First-principles data

Within r2SCAN, Nb2Pt3 (Immm) is found to have an electronic density of states near the Fermi level (within about 0.2 eV) of 0.551 states/eV per atom.
Ta2HfVN4 (P4mm) was studied in PBEsol, where its electronic density of states near the Fermi level (within about 0.2 eV) equals 0.576 states/eV per atom, its modulus of rigidity (Hill average) equals 131.1 GPa, its E_VRH equals 345.9 GPa, its elastic constant C11 equals 520.8 GPa, its elastic constant C12 equals 268.5 GPa and its elastic constant C13 equals 203.7 GPa.
ordered HfS0.5SeTe0.5 (P3m1) (ε = +1.5% along [11-20], all other strain components zero) was studied in rVV10, where its electronic density of states near the Fermi level (within about 0.2 eV) equals 0.227 states/eV per atom, its strain energy equals 1.614 meV/atom and its σ (uniaxial, tension positive) equals 1.392 GPa.
Mg2Y2CuAu3 (I4mm) was studied in PBEsol, where its electronic density of states near the Fermi level (within about 0.2 eV) equals 0.521 states/eV per atom, its modulus of rigidity (Hill average) equals 32.29 GPa, its E_VRH equals 85.97 GPa, its elastic constant C11 equals 138.0 GPa, its elastic constant C12 equals 36.97 GPa and its elastic constant C13 equals 73.35 GPa.
Within WC, AgSb3 (P4/mmm) is found to have an electronic density of states near the Fermi level (within about 0.2 eV) of 0.470 states/eV per atom and an average band velocity magnitude at EF of 9.436 10⁵ m/s.
Within PBEsol, NbTiAl (Imma) is found to have an electronic density of states near the Fermi level (within about 0.2 eV) of 0.884 states/eV per atom, a modulus of rigidity (Hill average) of 76.53 GPa, an E_VRH of 194.2 GPa, a direction-averaged Drude plasma frequency of 3.923 eV, a ρ0λ averaged over transport directions of 10.87 10⁻¹⁶ Ω m² and a νH of 0.269.
Ni3In (P63/mmc) (+4.5% biaxial strain in the (11-20) plane, other dimensions held) was studied in PBEsol, where its electronic density of states near the Fermi level (within about 0.2 eV) equals 1.165 states/eV per atom, its DOS spin polarization near EF equals -47.42 %, its largest on-site spin moment equals 0.229 μ_B, its strain energy equals 55.87 meV/atom and its average in-plane stress (σxx + σyy)/2 (tensile > 0) equals 14.10 GPa.
Within PBEsol+U, ZnCdO2 (P4/mmm) (+3.6% uniaxial strain along [001]) is found to have an electronic density of states near the Fermi level (within about 0.2 eV) of 0.065 states/eV per atom, a strain energy of 5.988 meV/atom and a σ (uniaxial, tension positive) of 4.632 GPa.
Within r2SCAN+rVV10, Cu2GaPSe4 (I-42m) (on the lattice of Cu2GaAsSe4) is found to have an electronic density of states near the Fermi level (within about 0.2 eV) of 0.193 states/eV per atom.
Within PBEsol, MgMn2Se2Te (Imm2) (on the lattice of MgZn2Se2Te) is found to have an electronic density of states near the Fermi level (within about 0.2 eV) of 0.170 states/eV per atom, a DOS spin polarization near EF of -61.34 % and a largest on-site spin moment of 4.271 μ_B.
Hf3Mo2Pd (P4/mmm) was studied in WC, where its electronic density of states near the Fermi level (within about 0.2 eV) equals 0.948 states/eV per atom.
Within r2SCAN, Ca2ZnSn (P4/mmm) is found to have an electronic density of states near the Fermi level (within about 0.2 eV) of 0.340 states/eV per atom and an average band velocity magnitude at EF of 7.669 10⁵ m/s.
Within TM, cobalt distannide (I4/mcm) (uniaxially strained by -1.2% along [100]) is found to have an electronic density of states near the Fermi level (within about 0.2 eV) of 0.454 states/eV per atom, a strain energy of 1.993 meV/atom and a σ (uniaxial, tension positive) of -2.685 GPa.
Within TPSS, SrAu2Sn2 (P21/m) is found to have an electronic density of states near the Fermi level (within about 0.2 eV) of 0.442 states/eV per atom.
NiSn2 (Pnnm) was studied in HISS+SOC (remark: doubtful: it relaxed to a cell whose proportions differ from the given one's by over 8%), where its electronic density of states near the Fermi level (within about 0.2 eV) equals 0.297 states/eV per atom.
Within HISS, HfWGa (Imma) is found to have an electronic density of states near the Fermi level (within about 0.2 eV) of 0.528 states/eV per atom.
Within r2SCAN+SOC, Nb3HfCN3 (P4mm) is found to have an electronic density of states near the Fermi level (within about 0.2 eV) of 0.417 states/eV per atom.
Within rMS-RPBEl, In2Au4SbBi (Fmmm) (remark: doubtful) is found to have an electronic density of states near the Fermi level (within about 0.2 eV) of 0.449 states/eV per atom.
Within AM05, ZrTiHfN3 (Imm2) is found to have an electronic density of states near the Fermi level (within about 0.2 eV) of 0.378 states/eV per atom.
Within AM05+SOC, WMnFeAl (F-43m) is found to have an electronic density of states near the Fermi level (within about 0.2 eV) of 0.266 states/eV per atom.
RuAl3 (P-3m1) was studied in SG4, where its electronic density of states near the Fermi level (within about 0.2 eV) equals 0.560 states/eV per atom, its direction-averaged Drude plasma frequency equals 7.041 eV, its Drude ħω_p (ab-plane component) equals 6.672 eV, its Drude plasma frequency for light polarized along c equals 7.726 eV, its ρ0λ averaged over transport directions equals 7.780 10⁻¹⁶ Ω m² and its resistivity–mean free path product in the basal plane equals 8.505 10⁻¹⁶ Ω m².
Si5C3 (R3m) (uniaxially strained by +1% along [0001]) was studied in r2SCAN+D3(BJ)-ATM, where its electronic density of states near the Fermi level (within about 0.2 eV) equals 0.156 states/eV per atom, its strain energy equals 1.724 meV/atom and its σ (uniaxial, tension positive) equals 4.425 GPa.
CaPt3B (P-6m2) was studied in WC+SOC, where its electronic density of states near the Fermi level (within about 0.2 eV) equals 0.173 states/eV per atom.
ordered Ba0.5Ca0.5MoN (P-4m2) was studied in MS-PBEl, where its electronic density of states near the Fermi level (within about 0.2 eV) equals 0.361 states/eV per atom.